DFT results

Crystal; System; Theory; Remark; Result
gaseous MoPhCl5⁺; doublet, rearranged, cation of: pentachloro(phenyl)molybdenum; ωB97X-D3(BJ); -; "Hirshfeld charge on the Mo atom 0.69 e; least positive Hirshfeld charge on one Cl atom -0.01 e; most positive Hirshfeld charge on one Cl atom 0.10 e; Hirshfeld spin population on the Mo atom 0.77; lowest Hirshfeld spin population on one Cl atom 0.00; highest Hirshfeld spin population on one Cl atom 0.08"
gaseous Mo(CO)2(PF3); name: dicarbonyl(trifluorophosphine)molybdenum; ωB97X-D3(BJ); -; "Hirshfeld charge on the Mo atom 0.43 e; Hirshfeld charge on each carbonyl ligand -0.18 e; Hirshfeld charge on the trifluorophosphine ligand -0.08 e"
gaseous Mo(cod)⁻; doublet, anion of: (1,5-cyclooctadiene)molybdenum; ωB97X-D3(BJ); a ground state's spin is unsure; "Hirshfeld charge on the Mo atom -0.03 e; Hirshfeld charge on the 1,5-cyclooctadiene ligand -0.97 e; Hirshfeld spin population on the Mo atom 0.96; Hirshfeld spin population on the 1,5-cyclooctadiene ligand 0.04"
gaseous MoH⁺; quintet, cation of: molybdenum monohydride; ωB97X-D3(BJ); -; "Hirshfeld charge on the Mo atom 1.07 e; Hirshfeld charge on the H atom -0.07 e; Hirshfeld spin population on the Mo atom 4.01; Hirshfeld spin population on the H atom -0.01"
gaseous MoSCl2⁻; quartet, anion of: dichlorosulfidomolybdenum; ωB97X-D3(BJ); -; "Hirshfeld charge on the Mo atom 0.29 e; Hirshfeld charge on the S atom -0.54 e; Hirshfeld charge on each Cl atom -0.37 e; Hirshfeld spin population on the Mo atom 2.69; Hirshfeld spin population on the S atom 0.12; Hirshfeld spin population on each Cl atom 0.10"
gaseous MoO2F2⁻; doublet, anion of: difluorodioxomolybdenum; ωB97X-D3(BJ); -; "Hirshfeld charge on the Mo atom 0.73 e; Hirshfeld charge on each O atom -0.49 e; Hirshfeld charge on each F atom -0.37 e; Hirshfeld spin population on the Mo atom 0.83; Hirshfeld spin population on each O atom 0.02; Hirshfeld spin population on each F atom 0.06"
gaseous MoH2F3⁻; triplet, anion of: trifluorodihydridomolybdenum; ωB97X-D3(BJ); -; "Hirshfeld charge on the Mo atom 0.49 e; least positive Hirshfeld charge on one H atom -0.22 e; most positive Hirshfeld charge on one H atom -0.15 e; least positive Hirshfeld charge on one F atom -0.39 e; most positive Hirshfeld charge on one F atom -0.36 e; Hirshfeld spin population on the Mo atom 1.76"
gaseous MoOF⁺; triplet, cation of: fluorooxomolybdenum; ωB97X-D3(BJ); -; "Hirshfeld charge on the Mo atom 1.36 e; Hirshfeld charge on the O atom -0.17 e; Hirshfeld charge on the F atom -0.19 e; Hirshfeld spin population on the Mo atom 1.99; Hirshfeld spin population on the O atom -0.07; Hirshfeld spin population on the F atom 0.08"
gaseous MoCpH(CO)3⁻; doublet, rearranged, anion of: tricarbonyl(cyclopentadienyl)hydridomolybdenum; ωB97X-D3(BJ); -; "Hirshfeld charge on the Mo atom 0.27 e; Hirshfeld spin population on the Mo atom 0.22"
gaseous Mo(O2CH)⁻; septet, anion of: (formato)molybdenum; ωB97X-D3(BJ); a ground state's spin is unsure; "Hirshfeld charge on the Mo atom -0.35 e; Hirshfeld charge on the formato ligand -0.65 e; Hirshfeld spin population on the Mo atom 5.85; Hirshfeld spin population on the formato ligand 0.15"
gaseous Mo(NtBu)(NMe2)⁻; triplet, anion of: (tert-butylimido)(dimethylamido)molybdenum; ωB97X-D3(BJ); -; "Hirshfeld charge on the Mo atom -0.01 e; Hirshfeld charge on the tert-butylimido ligand -0.56 e; Hirshfeld charge on the dimethylamido ligand -0.43 e; Hirshfeld spin population on the Mo atom 2.05; Hirshfeld spin population on the tert-butylimido ligand -0.08; Hirshfeld spin population on the dimethylamido ligand 0.02"
gaseous Mo(NtBu)2Br2; name: dibromobis(tert-butylimido)molybdenum; ωB97X-D3(BJ); -; "Hirshfeld charge on the Mo atom 0.64 e; Hirshfeld charge on each tert-butylimido ligand -0.10 e; Hirshfeld charge on each Br atom -0.22 e"
gaseous Mo(CO)(NO)⁺; triplet, cation of: carbonyl(nitrosyl)molybdenum; ωB97X-D3(BJ); -; "Hirshfeld charge on the Mo atom 0.85 e; Hirshfeld charge on the carbonyl ligand 0.17 e; Hirshfeld charge on the nitrosyl ligand -0.01 e; Hirshfeld spin population on the Mo atom 2.38; Hirshfeld spin population on the carbonyl ligand 0.16; Hirshfeld spin population on the nitrosyl ligand -0.54"
gaseous MoO2Cl(OtBu); name: (tert-butoxo)chlorodioxomolybdenum; ωB97X-D3(BJ); -; "Hirshfeld charge on the Mo atom 0.92 e; Hirshfeld charge on each lone O on the central Mo -0.34 e; Hirshfeld charge on the Cl atom -0.19 e; Hirshfeld charge on the tert-butoxo ligand -0.05 e"
gaseous MoCl2Br; name: bromodichloromolybdenum; ωB97X-D3(BJ); -; "Hirshfeld charge on the Mo atom 0.53 e; Hirshfeld charge on each Cl atom -0.18 e; Hirshfeld charge on the Br atom -0.16 e; Hirshfeld spin population on the Mo atom 2.69; Hirshfeld spin population on each Cl atom 0.10; Hirshfeld spin population on the Br atom 0.10"
gaseous MoCp2(OH)2⁺; doublet, cation of: bis(cyclopentadienyl)dihydroxomolybdenum; ωB97X-D3(BJ); -; "Hirshfeld charge on the Mo atom 0.74 e; least positive Hirshfeld charge on one cyclopentadienyl ligand 0.32 e; most positive Hirshfeld charge on one cyclopentadienyl ligand 0.33 e; Hirshfeld charge on each hydroxo ligand -0.20 e; Hirshfeld spin population on the Mo atom 0.77; lowest Hirshfeld spin population on one cyclopentadienyl ligand 0.02"